Computed values

Nd/Al co-doped BaTiO3 perovskite (2 Nd replacing Ba and 2 Al replacing Ti per 8 f.u.), 1 SQS cell, stress = 0; HSE06 on r2SCAN+rVV10 geometries (remark: not checked against measurements; the frozen 4f shell biases this method); energy of formation from the perovskites, 0.75 BaTiO3 + 0.25 NdAlO3: 195.4 meV per formula unit